First-principles data

Ga3PAsSb (space group Imm2), -0.5% biaxial strain in the (001) plane | PET-OMat-S+D3(BJ) (machine-learned potential) | E(ε) − E(0) 0.333 meV/atom | average in-plane normal stress (+ tensile, − compressive) -0.478 GPa
Hf1 Nb1 O4 (space group P-4m2) | PBEsol | mean atomic volume 11 Å³ per atom
ordered KCl<sub>0.6</sub>Br<sub>0.4</sub> (space group R-3m) | WC (remark: doubtful: it includes the strain energy of another functional's geometry) | E<sub>f</sub> -2.2 eV atom⁻¹
SrAl2TiO6 (space group R32), at 2.5 GPa | r2SCAN (remark: doubtful) | m<sub>e</sub>* 1.66 m₀
AlB3N4 (space group P3m1), -2% biaxial strain in the (11-20) plane | GFN1-xTB (tight binding) | mean atomic volume 7 Å³ per atom
Al2 Ni7 Si2 (space group P-6m2) | r2SCAN | mean density of states in a window of roughly ±0.4 eV centred on E<sub>F</sub> 0.468 states/eV per atom
Al2 La3 O9 Ti1 (space group P4/mmm), [110] axis strained uniaxially by +2% | PET-OMat-S (machine-learned potential) | mean atomic volume 12 Å³ per atom
Ag1 F4 Lu1 (space group R-3m) | SevenNet-0 (machine-learned potential) | mean atomic volume 15 Å³ per atom